Computed values

DFT-PBEsol gives Cu2HgSiSeS2Te (space group Cm, monoclinic) ([001] axis strained uniaxially by +1%) (remark: doubtful) an average electron effective mass of 0.11 m0.
DFT-PBEsol predicts that LiCaLuF6 (space group P3, trigonal) has an average electron effective mass of 0.55 m0.
DFT-r2SCAN gives Pb2SeS (space group P4/mmm, tetragonal) (ε_biax = -1.5% in the (001) plane) a lattice parameter a of 4.237 Å, a c of 6.101 Å, a crystallographic density Dx of 7.968 g cm⁻³, an average nearest-neighbor distance of 2.996 Å, a minimum first-shell distance around S of 2.996 Å and a largest S–ligand distance in the first coordination shell of 3.050 Å.
DFT-HSE06 gives In6BAsP2Sb4 (space group Cm, monoclinic) a calculated minimum direct band gap of 0.166 eV.
Experiment gives Mo (Im-3m) a band gap of 0 eV (a metal, no gap). DFT-HSE06 gives molybdenum (Mo) (space group I4/mmm, tetragonal) a calculated bandgap energy of 0.00 eV.
PBEsol+DMFT gives Mn2Ir2Co2GaSi (space group P-4m2, tetragonal) (ε_biax = +1.5% in the (001) plane) a largest lasting magnetic moment of any d shell in the paramagnetic regime of 3.605 μ_B and a maximum instantaneous local moment of a d shell of 3.759 μ_B.
optB88-vdW predicts that Sr3SnS (space group Pm-3m, cubic) (remark: doubtful: the gap is so narrow that the bands may be crossed or inverted) has a calculated bandgap energy of 0.05 eV.
MACE-MPA-0 (machine-learned potential) predicts that Sc6AlSn (space group P4/mmm, tetragonal) has an average volume per atom of 22.6 Å^3/atom.
DFT-PBEsol predicts that La2InSi2 (space group C2/m, monoclinic) has an average In-site bond length (3 nearest neighbors) of 2.638 Å.
HISS predicts that HfWZr2Si4 (space group Pmm2, orthorhombic) has an average volume per atom of 17.1 Å^3/atom.
DFT-HSE06 gives Sc4GeSe3 (space group Cmmm, orthorhombic) a calculated bandgap energy of 0.00 eV.
optB88-vdW gives AgCu3In3 (space group I4mm, tetragonal) (remark: doubtful: it includes the strain energy of another functional's geometry) a formation energy from the elements of 0.12 eV/atom.
DFT (LDA) predicts that η-AuSn4 (space group Ccce, orthorhombic) ([100] axis strained uniaxially by +2.4%) has a mean density of states in a window of roughly ±0.2 eV centred on EF of 0.459 states/eV per atom.
PET-OMat-S (machine-learned potential) gives Cu2SnTe3 (space group Cc, monoclinic) an average volume per atom of 29.4 Å^3/atom.
rVV10 predicts that C3H5N9 (space group P-1, triclinic) (remark: doubtful) has a hole conductivity effective mass (directional harmonic mean) of 5.439 m0.
GW (G₀W₀@HSE06) predicts that AgCuCdSiS4 (space group I-4) has a calculated bandgap energy of 2.12 eV.
DFT (LDA) predicts that ZrMn6GaSn5 (space group P-6m2, hexagonal) has a mean density of states in a window of roughly ±0.4 eV centred on EF of 0.601 states/eV per atom, an electron spin polarization in an energy window around EF of -3.75 % and a largest atomic spin magnetic moment of 2.432 μ_B.
DFT-PBEsol gives Si5GeP8 (space group Cc, monoclinic) a hole conductivity effective mass (directional harmonic mean) of 1.614 m0.
Experimentally, unstrained SiC (15R, R3m) has an electron mass of 1 m_e. GFN1-xTB (tight binding) predicts that 15R-carborundum (space group R3m, rhombohedral) ([1-100] axis strained uniaxially by -1.6%) has an average electron effective mass of 0.55 m0.
PET-MAD-S 1.6 (machine-learned potential) predicts that BaCaSeTe (space group R3m, rhombohedral) has a bulk modulus K of 40 GPa.
DD-r2SCANH gives Li3AgCl4 (space group R3m) a calculated minimum direct band gap of 5.993 eV.
DFT-r2SCAN predicts that Bi6TeO12 (space group R-3, rhombohedral) has a formation energy from the elements of -1.32 eV/atom.
DFT-r2SCAN predicts that Ni3Pt9Al4 (space group Amm2, orthorhombic) has an average volume per atom of 13.9 Å^3/atom.
r2SCAN+rVV10 predicts that Zr3Pt4Sb2As2 (space group I-42m, tetragonal) has a calculated bandgap energy of 0.75 eV.